When BiMoN3 (Pmc21) (on the lattice of YMoN3) is calculated with DFT-r2SCAN, the lowest optical phonon frequency at Γ (imaginary shown as negative) is 40.71 cm⁻¹.
When LaNi2SbC (Cmcm, No. 63) is calculated with DFT-r2SCAN, the lowest optical phonon frequency at Γ (imaginary shown as negative) is 74.75 cm⁻¹.
We ran PET-OMat-S (machine-learned potential) on YSc3In2N6 (P3m1, No. 156) (+1.5% biaxial strain parallel to (10-10)) and found that its lowest optical phonon frequency at Γ (imaginary shown as negative) is 65.33 cm⁻¹.
When antifluorite magnesium methanide is calculated with DFT (LDA), the lowest optical phonon frequency at Γ (imaginary shown as negative) is 382.6 cm⁻¹, the mean high-frequency relative permittivity is 8.413, the isotropically averaged refractive index n(λ → ∞) is 2.901 and the birefringence (n_e − n_o) is 0.000.